crystal	symmetry	method	ΔHf [eV per atom]
AlIn2P3	I-4m2	r2SCAN+rVV10	-0.46
ordered W0.5Mo0.5	P4/nmm	r2SCAN meta-GGA	0.00